First-principles data

## bare TiN(100) versus amorphous SiO2 with 4.1 OH per nm², initial uptake of (cyclopentadienyl)tris(dimethylamido)zirconium with no inhibitor, precursor at 10 Pa
transition-state theory on optB88-vdW//r2SCAN+rVV10 (no better than guessing on published processes) results
remark: r2SCAN+rVV10 missed its lab check on sticking probabilities; first steps on ideal surfaces, not a film's selectivity; one patch of a glass that a learned potential made; the slab has a lower form; this approach missed its lab check on selectivity; uptake on SiO2 may be too high; uptake on TiN(100) may be too high
log10 of the uptake rate on TiN(100) over that on SiO2 (150 °C): 0.0
log10 of the uptake rate on TiN(100) over that on SiO2 (250 °C): 0.0
log10 of the uptake rate on TiN(100) over that on SiO2 (350 °C): -1.2